1. Pd4SiP (110) surface (I41/amd), 4.0 Å slab: r2SCAN meta-GGA vacuum work function 4.92 eV
2. Pb7HgTe8 (Pmmm), V_Pb× (site 4 of 4), 32-atom supercell: r2SCAN meta-GGA mean radial shift ⟨Δr⟩ of the defect's first neighbours (negative if inward) -0.014 Å, largest atomic shift in the host crystal 0.191 Å
3. Nb8In (110) surface (I4/mmm), 20.8 Å slab: rMS-RPBEl (remark: doubtful: it includes the strain energy of another functional's geometry) surface energy 2.54 J m⁻²
4. Ta4CoAl (110) surface (P4/mcc), 8.8 Å slab: HSE06 hybrid DFT vacuum work function 4.06 eV
5. InAlB4N6 (P3m1), Zn substituting for Al, 1 in 4: r2SCAN meta-GGA ΔE_sub 3.33 eV
6. In3PSb2 (Cm): r2SCAN meta-GGA min. internuclear distance 2.578 Å
7. CdHgZn3Te5 (P1), V_Zn× (site 1 of 3), 30-atom host supercell, chemical potentials taken from the elemental phases: r2SCAN+SOC (remark: doubtful: it includes the strain energy of another functional's geometry) defect formation enthalpy ΔH_f 2.15 eV
8. CaC2-III (C2/m), B substituting for C (5-fold site), 1 in 16: DFT (PBEsol) ΔE_sub 2.47 eV